When gaseous MoCl(NH2) (name: amidochloromolybdenum) is calculated with B2GP-PLYP-D3(BJ)//ωB97X-D3(BJ) (remark: not checked against measurements), the vertical ionization energy is 8.08 eV and the adiabatic ionization energy is 7.64 eV. We ran transition-state theory on rev-vdW-DF2//r2SCAN+rVV10 on (diisopropylamino)silane adsorbed on a full inhibitor layer of (dimethylamino)trimethylsilane (bound by SiMe3(NMe2) → SiC5H14N* + ½ H2; 2.0 per nm²) on W(110) (clean surface) (1.48 nm² supercell, gas pressure 10 Pa) (remark: not checked against measurements; the inhibitors move aside, over an unknown barrier; with estimated vibrations) and found that its log10 of the equilibrium fractional coverage by the intact molecule, ignoring reactions (250 °C) is -5.8. When an In atom (bonded to 4 O; to 5 O without the defect; 3.75 Å from the defect) at interstitial H (charge -1; as a hydroxyl; nearest metals Ga at 2.4 Å, Zn at 2.5 Å, Ga at 3.1 Å, Ga at 3.6 Å and Zn at 3.6 Å) in amorphous InGaZnO4 of low density (5.24 g/cm³) is calculated with HSE06 on r2SCAN geometries (remark: such values missed their lab check, which had only other elements; a learned potential made the glass; it may ionize in a larger cell; metals trap two of the electrons, and in HSE06 such forms are almost never as stable as charge +1; includes a lasting rearrangement of the glass), the quadrupole coupling C_Q of ¹¹⁵In is -283 MHz. We ran ωB97M-V//ωB97X-D3(BJ) on gaseous IrO (name: iridium monoxide) (remark: a ground state's spin is unsure) and found that its change in the cation's energy on relaxing from the neutral's geometry is 0.00 eV and its change in the anion's energy on relaxing from the neutral's geometry is 0.00 eV.